Simulation summary

Calculations on the H-P pair (H_i–P_C) in 4H-SiC [P63mc] (C site with quasi-cubic stacking, spin magnetic moments of 1 μB in the +1 charge state and 0 μB in the 0 charge state, with the +1 state in a metastable atomic configuration) with DD-r2SCAN + one-dimensional multiphonon theory with HSE06 coupling (remark: one charge is never the lowest (negative U); near or past the s-wave limit, so it only shows fast capture; such values missed their lab check badly, and real capture can be far faster) yield a direct multiphonon-emission cross section for valence-band hole capture at room temperature, q = 0 of 3.5e-14 cm².